formula & space group & system & experiment & theory & remark & result \\
\hline
ordered Cd$_{0.2}$Hg$_{0.8}$S & I$\bar{4}$ & - & - & r2SCAN & doubtful & ΔE$_f$ -0.3 eV/atom \\
CdSr4O5 & C2/m & - & - & SevenNet-l3i5 (machine-learned potential) & - & ΔE$_f$ -2.4 eV/atom \\
BaAu$_2$SnS$_4$(010) & I222 & 7.7 Å thick film & - & HSE06 & - & ionization potential 6.8 eV \\
lutetium oxide(0001) & R$\bar{3}$c & 4.9 Å thick film & bulk Lu2O3 (Ia-3): band gap = 5.5 eV & HISS & - & calculated smallest valence-to-conduction band gap at the same k-point 4.180 eV \\
Sr$_2$Ca$_2$In$_2$N(110) & I4$_1$/amd & 9.1 Å thick film & - & r2SCAN+D3(BJ)-ATM & - & work function 2.5 eV \\
GeSH$_2$ & Cm & neutral hydrogen vacancy (site 1 of 2), supercell of 36 atoms & - & r2SCAN & - & total spin magnetic moment of the cell 1 Bohr magnetons; largest local magnetic moment (spin contribution) 0.244 Bohr magnetons \\
AgAl6 & R-3m & neutral Al interstitial, 28-atom cell, Ag-rich & - & PET-MAD-S 1.6 (machine-learned potential) & - & formation energy 3.8 eV \\
cubic rhenium trioxide & - & sulfur dopant on an oxygen site, 1/24 substitution & - & HSE06 & - & DOS near E$_F$ (about ±0.4 eV) 0.218 states/eV per atom \\
CaRhCu$_4$ & F$\bar{4}$3m & silver dopant on a copper site, 1/16 substitution & - & PBEsol & - & DOS near E$_F$ (about ±0.4 eV) 0.409 states/eV per atom \\
Zr$_3$SiN & Cmcm & germanium dopant on a silicon site, 1/6 substitution & - & r2SCAN & - & substitution energy E$_{sub}$ 0.0 eV \\
HgBiAs & P3m1 & neutral Bi-on-As antisite, 27-atom cell, from the pure elements & - & HSE06 & doubtful: it includes the strain energy of another functional's geometry & formation energy 0.1 eV \\
Co$_2$NiAl(100) & I$\bar{4}$m2 & 7.3 Å thick film & - & r2SCAN & doubtful & work function 4.7 eV \\
Ba$_2$TiMnSe$_6$ & - & (10$\bar{1}$0)-oriented film, ~12 Å thick & - & r2SCAN & not the ground state & work function 4.2 eV \\
Cs$_3$CoCl$_5$ & I4/mcm & selenium dopant on a chlorine site (next to 1 Co), 1/20 substitution & - & N12 & - & total spin magnetic moment of the cell 13 Bohr magnetons; largest local magnetic moment (spin contribution) 2.415 Bohr magnetons \\
YLuTa$_2$O$_8$ & C2 & fluorine dopant on an oxygen site (site 4 of 4), x_F = 12.5% & - & PBEsol & - & total spin magnetic moment of the cell 1 Bohr magnetons; largest local magnetic moment (spin contribution) 0.403 Bohr magnetons \\
calcium magnesium tungstate & P2$_1$/c & - & - & r2SCAN+D3(BJ)-ATM & - & calculated smallest valence-to-conduction band gap at the same k-point 3.926 eV \\